Calculated properties

HSE06 gives the (N_i + Y_Al) complex in w-AlN (charge 0, spin 1/2, about Cs symmetry, nucleus: N with 4 Al at 1.85 to 1.91 Å, 2.72 Å from the atom with the most spin, mean of 2 alike) a principal ¹⁴N hyperfine value (smallest in size) of 0.80 MHz, a principal ¹⁴N hyperfine value (middle in size) of 0.82 MHz, a principal ¹⁴N hyperfine value (largest in size) of 2.81 MHz and a core-polarization part of the isotropic ¹⁴N hyperfine coupling of -0.50 MHz.
HSE06 predicts that Cu on B's site in zinc-blende BN (charge +1, spin 3/2, about Td symmetry, nucleus: N with 4 B at 1.55 to 1.57 Å, 3.97 Å from the atom with the most spin, mean of 12 alike) has a principal ¹⁴N hyperfine value (smallest in size) of 0.87 MHz, a principal ¹⁴N hyperfine value (middle in size) of 0.89 MHz, a principal ¹⁴N hyperfine value (largest in size) of 3.26 MHz and a core-polarization part of the isotropic ¹⁴N hyperfine coupling of -0.71 MHz.
HSE06 predicts that the (Li_Ga + Ge_Ga) complex in hexagonal GaN (charge 0, spin 1/2, about Cs symmetry, nucleus: N with 4 Ga at 1.95 Å, 2.99 Å from the atom with the most spin) has a principal ¹⁴N hyperfine value (smallest in size) of 1.40 MHz, a principal ¹⁴N hyperfine value (middle in size) of 1.43 MHz, a principal ¹⁴N hyperfine value (largest in size) of 9.13 MHz and a core-polarization part of the isotropic ¹⁴N hyperfine coupling of -2.47 MHz.